Calculated properties

K2Sn3Te5 in C2/m
functional: r2SCAN
cell volume per atom: 38 Å^3/atom

monoclinic PdNb2S4Se2 in C2/m
functional: r2SCAN+D3(BJ)-ATM
cell volume per atom: 20 Å^3/atom

tetragonal Rh2Cu3Ni3Pd4 in I4/mmm
functional: PBEsol
cell volume per atom: 13 Å^3/atom

trigonal In4NP3 in P3m1
functional: PBEsol
cell volume per atom: 23 Å^3/atom

tetragonal BaEu3H4Cl4 in I4mm
functional: r2SCAN
cell volume per atom: 20 Å^3/atom

orthorhombic Sn3GeS4Se4 in P222
functional: LDA
cell volume per atom: 27 Å^3/atom

monoclinic CsGaSe2 in C2/c
functional: HSE06
cell volume per atom: 36 Å^3/atom

Ta5Se4 in I4/m
functional: r2SCAN
cell volume per atom: 19 Å^3/atom

tetragonal Ta2Au in I4/mcm
functional: PBEsol
cell volume per atom: 18 Å^3/atom

monoclinic Ag2CdSiSeTe3 in Cm
functional: r2SCAN
cell volume per atom: 30 Å^3/atom

tetragonal WPd5Cu4 in P4/mmm
functional: r2SCAN
cell volume per atom: 14 Å^3/atom

In6SeS in P2/m
functional: PBEsol
cell volume per atom: 25 Å^3/atom